First-principles data

Calculations on the reaction Ru(EtCp)2 → C14H17Ru* + H* (by C-H scission; Ru(EtCp)2 = bis(ethylcyclopentadienyl)ruthenium) at a full inhibitor layer of aniline (bound by aniline + OH* → C6H6N* + H2O; 3.6 per nm²) on native cobalt oxide, modelled as wurtzite CoO(0001) with 5.7 bridging OH/nm² (at a gas pressure of 10 Pa, in a 1.40 nm² simulation cell) with transition-state theory on optB88-vdW//r2SCAN+rVV10 (remark: not checked against measurements; an unconfirmed saddle; other bonds change too; the product can fall back, so it assumes a further step that takes 1 s; this method nearly closes the oxide's gap; with estimated vibrations) yield a log₁₀ of the net reaction rate per surface site (s⁻¹) at 150 °C, side reactions ignored of -15.9, a log₁₀ of the net reaction rate per surface site (s⁻¹) at 250 °C, side reactions ignored of -15.6 and a log₁₀ of the net reaction rate per surface site (s⁻¹) at 350 °C, side reactions ignored of -15.4.
With DLPNO-CCSD(T)/CBS//B3LYP-D4 plus ωB97M-V/SMD solvation, we obtain for Al–N bond rupture by aqueous HCl attack on the [Al(OH)3–NH2]⁻ cluster used to model AlN in alkali (pathway with the new ligand coordinating to the metal first, 3 additional explicit waters, preformed etchant complex at 1 mol/L) (remark: this method missed its lab check; the metal has fewer neighbors than in many solids, so may react far more easily than its film; the metal may hold too few waters; ωB97M-V's barriers on metals are below measured ones) a Gibbs free energy of activation ΔG‡ at 25 °C for the greatest climb from the reactants or any previously reached minimum of 40.0 kJ mol⁻¹ and a log10(k_Eyring/s⁻¹) per bond at 25 °C with 1 mol/L pre-associated etchant of 5.8.
With r2SCAN, we obtain for a Ge substitutional on In (Ge_In) in bixbyite indium oxide (charge +1, on the In site with 6 O at 2.18 Å, atom: O with 1 Ge at 1.95 Å and 3 In at 2.20 to 2.29 Å, 2.0 Å from the defect) an O Bader charge q (ground state) of -1.29 e and a defect-induced change in the Bader charge on oxygen of 0.00 e.
With HSE06 on r2SCAN geometries, we obtain for an O atom (bonded to 1 In and 4 Zn at 2.00 to 2.47 Å) in a-InZnO (In:Zn = 1:3) (defect-free quenched configuration #3) (remark: such values missed their lab check; a learned potential made the glass) a ¹⁷O QCC (C_Q) of 1.88 MHz.